First-principles data

formula; space group; case; method; remark; substitution energy [eV]
Ba2AgIn3Sn4; C222; Al substituting for Sn (site 1 of 3), 1 in 12; MS1; doubtful: it includes the strain energy of another functional's geometry; 0.17